Computed values

When interstitial indium near the interface between amorphous HfO2 and the underlying amorphous In3GaZn2O8 (1.0 Å into the amorphous HfO2 from interface 1, bonded to 4 O at charge +3, bonded to 1 In + 3 O at charge +1) is calculated with HISS (remark: one site in one model; a metastable level in HSE06; includes a wider rearrangement of the stack; not converged with the cell's size; the same calculation in HSE06 missed its lab check), the Et − Ev (+3/+2), a-In3GaZn2O8 is 2.74 eV and the Et − Ev (+2/+1), a-In3GaZn2O8 is 1.82 eV.

When O vacancy with added S near the amorphous Al2O3/amorphous In3GaZn2O8 interface (0.4 Å from interface 1 on the amorphous Al2O3 side) is calculated with hybrid DFT (HSE06) (remark: one site in one model; one charge is only metastable; the passivant doesn't stay bonded at the defect; its depth differs with its charge; this method missed its lab check), the Et − Ev (+4/+3), a-In3GaZn2O8 is 2.63 eV.